Simulation summary

BiSbSe3 in R3m, sheet, 1 layer by r²SCAN (remark: doubtful) → ionisation energy 5.81 eV